Simulation summary

Compound; Symmetry; Method; Lowest optical phonon frequency at Γ (imaginary shown as negative) [1/cm]
AlAuTa; P6_3/mmc, hexagonal; HSE12; 59.96